Task: estimate the HSE06 on r2SCAN geometries result for an O atom (bonded to 2 Ga and 1 Zn at 1.81 to 2.02 Å) in amorphous InGaZnO4 of low density (5.53 g/cm³) (defect-free, quenched sample 5) (remark: such values missed their lab check; a learned potential made the glass).
Answer: ¹⁷O quadrupole coupling constant (C_Q) 4.64 MHz

Q: What does r2SCAN with semicore states give for an O atom (bonded to 4 In at 2.12 to 2.47 Å) in glassy In2O3 (quenched, defect-free, sample ID 2) (remark: such values missed their lab check; a learned potential made the glass)?
A: The ¹⁷O quadrupole coupling constant (C_Q) is 2.98 MHz.

Task: estimate the LAK on r2SCAN geometries result for an O atom (bonded to 3 In and 1 Ga; 3.62 Å from the defect) at an O vacancy (charge +2; the missing O was bonded to 2 In and 2 Zn; nearest metals Zn at 2.2 Å, Zn at 2.4 Å, In at 2.5 Å, In at 2.7 Å and Ga at 2.9 Å) in a-InGaZnO (In:Ga:Zn = 2:1:1) (remark: such values missed their lab check; a learned potential made the glass; includes a lasting rearrangement of the glass; the sign means little, as η is near 1).
Answer: ¹⁷O quadrupole coupling constant (C_Q) -1.92 MHz

Task: estimate the r²SCAN result for an O atom (bonded to 2 In, 1 Ga and 1 Zn; 3.72 Å from the defect) at an O vacancy (charge 0; the missing O was bonded to 1 In, 1 Ga and 2 Zn; nearest metals Zn at 1.8 Å, Ga at 2.1 Å, In at 2.5 Å, Zn at 2.6 Å and Zn at 2.9 Å) in amorphous In-Ga-Zn oxide (In:Ga:Zn = 1:1:2) (remark: such values missed their lab check; a learned potential made the glass; the sign means little, as η is near 1).
Answer: ¹⁷O quadrupole coupling constant (C_Q) -2.61 MHz and quadrupolar asymmetry 0.95